First-principles data

Formula  Space group  System  Method  Remark  Result  experiment
monoclinic SSe$_{7}$Sn$_{3}$V  Pm, monoclinic  nanosheet, 1 layer  HSE06+D3(BJ)  doubtful: this k-mesh is coarse for a metal  CBM depth below vacuum 5.84 eV  -
trigonal BiCsGaH  P3m1, trigonal  (11$\bar{2}$0) face, 13.6 Å film  LDA  doubtful: it includes the strain energy of another functional's geometry  γ$_{surf}$ 0.43 J/m^2  -
tetragonal RhSn$_{2}$  I4/mcm, tetragonal  scandium dopant on a tin site, 1 in 16  PBEsol  -  DOS near E$_{F}$ (about ±0.4 eV) 0.394 states/eV per atom  -
rhombohedral La$_{2}$MgO$_{6}$V  R$\bar{3}$, rhombohedral  (11$\bar{2}$0) face, 8.3 Å film  HSE06  -  γ$_{surf}$ 1.02 J/m^2  -
Ni$_{3}$Ta  -  (0001) slab, about 13 Å thick, with Fe for the outermost Ni  PBEsol  -  net magnetic moment μ 0.37 μB/atom  -
orthorhombic HfO$_{4}$Zn$_{2}$  Imma, orthorhombic  neutral oxygen-site vacancy (next to 2 Hf and 2 Zn), 28-atom cell, from the pure elements  r2SCAN  -  ΔE$_{f}$ 5.73 eV  -
AuSnBi  F-43m  neutral Bi-on-Sn antisite, 24-atom cell  PBEsol  -  DOS near E$_{F}$ (about ±0.4 eV) 0.363 states/eV per atom  -
Zr2Pt2TeS2Se5  Pm  -  MS0  -  DOS near E$_{F}$ (about ±0.4 eV) 0.122 states/eV per atom  -
RbLiCrO4  P31c  F substituting for O (5-fold site), 1 in 24  r2SCAN  -  lattice constant a 5.383 Å; lattice parameter c 9.164 Å; avg. dopant–NN distance 1.822 Å; lattice volume change on a per-atom basis 0.414 %  -
tetragonal CoCuOPd$_{2}$  P4/mmm, tetragonal  -  r2SCAN-L  doubtful: it includes the strain energy of another functional's geometry  energy of mixing ΔE$_{mix}$ (reference states: Pd$_{3}$CuO and Co$_{3}$CuO, both in space group Pm$\bar{3}$m) -29.62 meV atom⁻¹  -
hexagonal B$_{4}$FeTa  P6/mmm, hexagonal  (11$\bar{2}$0) face, 6.2 Å film  r2SCAN  -  average nearest-neighbor distance 1.921 Å; distance between the top and bottom atomic planes of the slab 4.646 Å; shortest interatomic distance 1.730 Å  -
orthorhombic Al$_{5}$Ti$_{6}$W  Cmmm, orthorhombic  (010) face, 12.3 Å film  PBEsol  -  vacuum work function 4.39 eV  -
monoclinic Br$_{4}$I$_{2}$Rb$_{2}$Ti  C2/m, monoclinic  -  HSE06  -  computed direct band gap 2.373 eV  -
cubic InPt$_{7}$  Fm$\bar{3}$m, cubic  lead dopant on an indium site, 1 in 4  WC  -  DOS near E$_{F}$ (about ±0.4 eV) 1.037 states/eV per atom  -
SrRhZn  P4/nmm  (100) surface, 6.7 Å film  HSE06  doubtful  vacuum work function 3.17 eV  -
AcMnOTe2  C2/m  neutral O vacancy, 30-atom cell  SOGGA  not the ground state  DOS near E$_{F}$ (about ±0.4 eV) 0.382 states/eV per atom; spin polarization near E$_{F}$ 10.09 %; total magnetic moment per cell 24.66 Bohr magnetons; maximum site-projected spin moment 4.064 Bohr magnetons  -
hexagonal Ge$_{2}$Nb$_{3}$SiTi$_{3}$  P$\bar{6}$2m, hexagonal  -  PBEsol  -  DOS near E$_{F}$ (about ±0.2 eV) 0.774 states/eV per atom; arithmetic mean of the Voigt and Reuss shear moduli 89.23 GPa; isotropic Young's modulus in the Voigt–Reuss–Hill (VRH) scheme 228.9 GPa; C$_{11}$ 289.0 GPa; C$_{12}$ 118.0 GPa; C$_{13}$ 128.7 GPa  -
orthorhombic CuGaZr  Imm2, orthorhombic  -  HSE06  -  DOS near E$_{F}$ (about ±0.4 eV) 0.491 states/eV per atom  -
Ga4P3As  Pm  Si substituting for P (site 5 of 6), 1 in 12  LDA  doubtful: it includes the strain energy of another functional's geometry  substitutional energy 1.64 eV  -
wurtz-kesterite GeLi$_{2}$Se$_{4}$Zn  -  lead dopant on a lithium site (site 1 of 2), 1 in 8  WC  doubtful: it includes the strain energy of another functional's geometry  substitutional energy 2.34 eV  -
tetragonal As$_{2}$Cd  P4$_{1}$2$_{1}$2, tetragonal  (001) face, 5.1 Å film  HSE06  -  computed energy gap 1.81 eV  bulk As2Cd (I4122): band gap 1.0 eV (approximate value, crystalline)
YPd2Sn  Fm-3m  (110) surface, 4.7 Å film  HSE06  doubtful  DOS near E$_{F}$ (about ±0.2 eV) 0.408 states/eV per atom  -
AlAgMo3Nb3  R3  V_Ag^0, 32-atom cell, from the pure elements  LDA  doubtful: it includes the strain energy of another functional's geometry  ΔE$_{f}$ 2.52 eV  -
Ta2GaC MAX phase  P63/mmc  -  HSE12  -  DOS near E$_{F}$ (about ±0.4 eV) 0.263 states/eV per atom  -